Co$_{6}$Al (No. 148) by PET-OMat-S (machine-learned potential) -> volume 11.3 Å³/atom
VSnIrS6 (Cm) by OFR2 (remark: doubtful: it includes the strain energy of another functional's geometry) -> formation energy -0.66 eV/atom
PbSi$_{2}$Ge$_{3}$ (No. 20) by PET-MAD-S 1.6 (machine-learned potential) -> volume 24.4 Å³/atom
Ni2Ru3 (Immm) by r2SCAN meta-GGA -> elastic Debye temperature 503.6 K
ordered NbSe$_{0.5}$S$_{0.5}$ (No. 8) by DFT (PBEsol) -> density of states within about 0.4 eV of the Fermi level 0.629 states/eV per atom
Hg2Zn4S3Se3 (P3m1) by Stillinger-Weber (force field) -> shear modulus (Hill average) 28.12 GPa, Young's modulus (Hill average) 74.79 GPa, elastic constant C11 112.0 GPa, elastic constant C12 54.20 GPa, elastic constant C13 51.88 GPa, elastic constant C33 119.5 GPa
RuPd$_{3}$ (No. 221) by DFT-LDA (remark: doubtful) -> mean Fermi velocity 3.231 10⁵ m/s
SrPtCl$_{6}$ (No. 166) by r2SCAN+rVV10 (remark: doubtful) -> hole mass (harmonic mean over directions) 2.994 m_e
Lu$_{6}$Ga$_{2}$N (No. 225) by MACE-MPA-0 (machine-learned potential) -> formation energy -0.67 eV/atom
C$_{4}$H$_{16}$Cl$_{6}$N$_{2}$Pt (No. 71), pressure: 4 GPa by r2SCAN+D3(BJ) (remark: doubtful) -> hole mass (harmonic mean over directions) 3.602 m_e
ScTaCoSi2 (C2/m), +2% biaxial strain in the (010) plane by MS-B86bl -> density of states within about 0.2 eV of the Fermi level 0.675 states/eV per atom
ordered NaMgAs$_{0.5}$P$_{0.5}$ (No. 115), with the lattice vectors of Na$_{2}$Cd$_{2}$AsP by TPSS -> hole mass (harmonic mean over directions) 0.291 m_e
InAlSe2 (P4/mmm), on the lattice of InSbSe2 by revTPSS -> density of states within about 0.2 eV of the Fermi level 0.523 states/eV per atom, mean Fermi velocity 7.221 10⁵ m/s
quaternary Heusler CrFeCoGe by HISS -> calculated band gap 0.00 eV
A15 V$_{3}$Pt (No. 223), -3% strain along the [111] axis, no transverse cell relaxation by MS1 -> density of states within about 0.2 eV of the Fermi level 1.263 states/eV per atom
ordered Mg$_{0.2}$Zn$_{0.8}$S$_{0.2}$Se$_{0.8}$ (No. 160), +1.5% (10$\bar{1}$0) biaxial strain by GW (G0W0 from r2SCAN) -> calculated band gap 2.67 eV
Mg$_{2}$PdO$_{3}$ (No. 71) by PBEsol+DMFT -> largest lasting moment of a d shell in the paramagnet 1.621 μB, largest instantaneous moment of a d shell 1.711 μB
AuIn$_{2}$ (No. 62), (100) biaxial strain, ε$_{∥}$ = +1.6%, ε$_{⊥}$ = 0 by DFT (PBEsol) -> density of states within about 0.4 eV of the Fermi level 0.399 states/eV per atom, energy relative to the unstrained cell 4.700 meV/atom, mean in-plane stress, positive in tension 2.381 GPa
1T''-vanadium(IV) telluride, -1% (010) biaxial strain by rev-vdW-DF2 -> volume 23.8 Å³/atom
ZrTi2NbN4 (R3m) by r2SCAN meta-GGA -> formation energy -1.75 eV/atom
ZrRu2N (P4/nmm), on the lattice of ZrNb2N by HSE12s -> density of states within about 0.2 eV of the Fermi level 0.407 states/eV per atom, spin polarisation near the Fermi level -56.96 %, largest spin moment on one atom 1.273 μB
Ti$_{3}$CoPt$_{2}$Si$_{3}$ (No. 156), +2% (0001) biaxial strain by OFR2 -> density of states within about 0.2 eV of the Fermi level 0.598 states/eV per atom
Hf$_{2}$Ir$_{3}$Ni$_{3}$ (No. 47) by r2SCAN meta-GGA -> lattice constant a 3.853 Å, lattice constant b 3.869 Å, lattice constant c 7.561 Å, density 16.35 g/cm³, mean distance to the nearest neighbour 2.690 Å, shortest distance from Ir to its first shell of neighbours 2.683 Å
Zn4Sn3SiP8 (C2) by DFT (PBEsol) -> hole mass (harmonic mean over directions) 0.199 m_e
MgVO$_{3}$ (No. 63), +1.6% (100) biaxial strain by CAM-B3LYP -> calculated band gap 7.54 eV
Nb$_{6}$CuAsP (No. 174) by optB88-vdW -> density of states within about 0.2 eV of the Fermi level 0.897 states/eV per atom
TiSn$_{3}$S$_{8}$ (No. 156), under uniaxial strain of -2% in the [1$\bar{1}$00] direction by r2SCAN+D3(BJ) -> mean transverse strain 0.455 %
Ga$_{2}$AlNAs$_{2}$ (No. 156) by vdW-DF2 -> calculated band gap 0.00 eV
Ru$_{6}$Cd$_{5}$P (No. 71) by HISS -> net magnetic moment 0.59 μB/atom
InAl2Sb3 (Imm2) by r2SCAN+D3(BJ) (remark: doubtful: it includes the strain energy of another functional's geometry) -> formation energy -0.21 eV/atom
Sr3As2O8 (R-3m), on the lattice of Sr3Nb2O8 by HSE06@PBE -> calculated band gap 5.36 eV
Ni$_{2}$SnCuIn$_{2}$ (No. 187) by r2SCAN meta-GGA -> volume 17.2 Å³/atom